Computed values

[r2SCAN] Hf2Nb3Ge4 in Pnma: compression modulus = 169 GPa
[r2SCAN+U] Sr2ZnNi2(PO4)4 in P1: compression modulus = 73 GPa
[r2SCAN] Mg2Zr2Rh3 in R-3m: compression modulus = 112 GPa
[r2SCAN] RhPt in P4/mmm: compression modulus = 279 GPa
[r2SCAN] RbB3N2H12 in P21/c: compression modulus = 13 GPa
[r2SCAN] Ti2V2Pd in I4/mmm: compression modulus = 167 GPa
[r2SCAN] La5AgS8 in I-4: compression modulus = 69 GPa
[r2SCAN+rVV10] LiTl2ScCl6 in Fm-3m: compression modulus = 32 GPa
[r2SCAN+rVV10] SbPO2F6 in P-1: compression modulus = 16 GPa
[r2SCAN] CoPtSn4 in P4/mmm: compression modulus = 106 GPa
[r2SCAN+U] Ni2ScTaO6 in R3: compression modulus = 192 GPa
[r2SCAN] SrCoSn2 in Cmcm: compression modulus = 52 GPa
[r2SCAN] SrMgPt in P4/nmm: compression modulus = 52 GPa
[r2SCAN] Hf3Zr3NiSb2 in P-62m: compression modulus = 128 GPa
[r2SCAN] NbRh3 in P63/mmc: compression modulus = 274 GPa
[r2SCAN] V5WMo6 in Immm: compression modulus = 249 GPa
[r2SCAN+rVV10] BiIn3S4 in Cc: compression modulus = 37 GPa
[r2SCAN+U] Ta3V(PO4)6 in P1: compression modulus = 72 GPa
[r2SCAN] Sc3Pd2Si3 in Cmcm: compression modulus = 126 GPa
[r2SCAN+rVV10] HgCd2Te3 in Cmc21: compression modulus = 42 GPa
[r2SCAN+rVV10] PdTe2O5 in C2/c: compression modulus = 46 GPa
[r2SCAN] TiPd6Cu in P4/mmm: compression modulus = 186 GPa
[r2SCAN] La3Zn2In in P4/mmm: compression modulus = 49 GPa
[r2SCAN] W2NiIr in Pmm2: compression modulus = 321 GPa
[r2SCAN] SrCaLaBiO6 in Pc: compression modulus = 119 GPa
[r2SCAN] sodium hydrogen phosphoramidate (NaPO3NH3) in P63: compression modulus = 44 GPa
[r2SCAN] lutetium nickel borocarbide (LuNi2B2C) in I4/mmm: compression modulus = 204 GPa
[r2SCAN] LiYGa4 in P-6m2: compression modulus = 68 GPa
[r2SCAN+rVV10] SnGeSe3 in P-31m: compression modulus = 31 GPa
[r2SCAN] Zr3Fe2 in P4/mmm: compression modulus = 110 GPa
[r2SCAN] Ca2Ag3InSn4 in P-4m2: compression modulus = 59 GPa
[r2SCAN] YPd8Cu4 in I4/mmm: compression modulus = 162 GPa